Within optB88-vdW, TaN (tantalum nitride) (space group P6_3/mmc, hexagonal) (-3% biaxial strain in the (0001) plane) is found to have a calculated energy gap of 0.00 eV. Experiment gives unstrained TaN (ε, hexagonal, P-62m) a band gap of 0 eV (a metal, no gap).
Within r2SCAN+D3(BJ), ordered Sb2Se0.5Te2.5 (space group Cm, monoclinic) (at 1 GPa) is found to have a calculated Eg^dir of 0.258 eV.
Within DFT-PBEsol, L10 PdFe (no spin) is found to have an electronic density of states near the Fermi level (within about 0.4 eV) of 2.185 states/eV per atom and a total energy with respect to the ferromagnetically initialised solution of 718.1 meV per Fe atom.
ordered Sc0.5In0.5N (space group R-3m, rhombohedral) (+0.8% biaxial strain in the (0001) plane) was studied in DFT-PBEsol, where its static dielectric constant ε0 equals 46.2.